| Formula | System | Method | Remark | Result |
|---|---|---|---|---|
| hydroxylated (-111) surface of monoclinic HfO2 with 2.3 terminal OH/nm² and 2.3 bridging OH/nm² | those unreacted O-H bonds that were held in place (3 per cell) around the step Mo(CO)6 → Mo(CO)5* + CO, 1.3 nm² cell | finite-field PBEsol | not checked against measurements; the product may have lower forms; each bond is taken as a local mode | total IR int. of their str. modes (after step, out-of-plane E-field) 74 km/mol |
| α-cristobalite SiO2(101) with 4.9 single silanols per nm² | band of the Ru-N stretch of NH bonded to N and Ru (one mode per cell) at the reacting site after the step O-Ru(EtCp)* + N2H4 → O-Ru(NHNH2)* + EtCpH (earlier: Ru(EtCp)(dmpd) binds at O-H and loses dmpd as Hdmpd; dmpd = 2,4-dimethylpentadienyl), 1.6 nm² cell | PBEsol | such values missed their lab check in r2SCAN+rVV10; the product may have lower forms; less sure, as it couples to atoms that were held | harm. freq. 527 1/cm |